{"compound": "orthorhombic MgNiRhO₄", "space_group": "Imma", "method": "r²SCAN+U", "B/G": 3.00, "speed of sound (longitudinal) [km/s]": 6.66, "transverse elastic wave velocity v_t [km/s]": 3.20, "Debye sound velocity v_D [km/s]": 3.60, "Debye temperature [K]": 485, "minimal lattice thermal conductivity (k_min) [W/m·K]": 1.5}